Simulation summary

| Compound | Theory | Remark | Result |
|---|---|---|---|
| amorphous Ti0.6Mg0.4O1.6 on 4H-SiC | r²SCAN with hybrid band edges | a learned potential made the glass; this method failed a lab check: barrier for electrons | conduction-band edge of Ti0.6Mg0.4O1.6 above that of 4H-SiC -0.08 eV |
| Pnnm Pd2B(010) on Immm CsO(011) | r²SCAN+rVV10 with HSE06 band edges | this method failed a lab check: a barrier's change between two metals on one substrate | electron Schottky barrier 2.33 eV; hole Schottky barrier 0.90 eV |